When a neutral vacant N site (next to 4 Nb and 2 Ta) in TaNb₃N₄ [P6̄m2] (24-atom host supercell) is calculated with DFT-PBEsol, the electronic DOS in a window of about ±0.4 eV centered on the Fermi energy is 0.261 states/eV per atom.
When a neutral Ru vacancy (site 1 of 5) in Ta6NbRu5Cu2 [Pm] (28-atom cell) is calculated with DFT-PBEsol, the electronic DOS in a window of about ±0.4 eV centered on the Fermi energy is 0.651 states/eV per atom.
When Ge₃C [R3m] is calculated with DFT-r2SCAN, the electronic DOS in a window of about ±0.4 eV centered on the Fermi energy is 0.128 states/eV per atom.
When silver(I) sulfide [P4₃2₁2] is calculated with DFT (LDA), the electronic DOS in a window of about ±0.4 eV centered on the Fermi energy is 0.181 states/eV per atom.
We ran DFT (LDA) on Mg-site Ag (next to 10 Mg and 2 Sn) in Mg₆SnAs [Amm2] (dopant: Ag, 4.17%) and found that its electronic DOS in a window of about ±0.4 eV centered on the Fermi energy is 0.349 states/eV per atom.
When neutral interstitial O in TiSi₂TaC₄ [P3m1] (32-atom host supercell) is calculated with DFT-PBE, the electronic DOS in a window of about ±0.4 eV centered on the Fermi energy is 0.172 states/eV per atom.
When Nb-site Hf in Nb₂W₂Mo [I4/mmm] (dopant: Hf, 25%) is calculated with DFT-PBE, the electronic DOS in a window of about ±0.4 eV centered on the Fermi energy is 0.630 states/eV per atom.
We ran DFT-PBE on C-site B in Ge₇C [P4̄3m] (1 in every 4 substituted) (remark: doubtful) and found that its electronic DOS in a window of about ±0.4 eV centered on the Fermi energy is 0.133 states/eV per atom.
We ran DFT-PBEsol on WMoAl₁₀ [P312] and found that its electronic DOS in a window of about ±0.4 eV centered on the Fermi energy is 0.190 states/eV per atom, its polycrystalline shear modulus in the Voigt-Reuss-Hill approximation is 101.8 GPa, its Hill Young's modulus EH is 242.3 GPa, its elastic stiffness coefficient c11 is 250.0 GPa, its elastic stiffness coefficient c12 is 67.42 GPa and its elastic stiffness coefficient c13 is 61.86 GPa.
When Hf₄CN₃ [C2/m] is calculated with DFT-PBEsol, the electronic DOS in a window of about ±0.4 eV centered on the Fermi energy is 0.253 states/eV per atom.
We ran DFT-PBE on Si-site Ga in Ta₂SiGe [Imm2] (1 in every 8 substituted) and found that its electronic DOS in a window of about ±0.4 eV centered on the Fermi energy is 0.398 states/eV per atom.
We ran DFT-r2SCAN on HfTiVN₃ [P3m1] and found that its electronic DOS in a window of about ±0.4 eV centered on the Fermi energy is 0.506 states/eV per atom.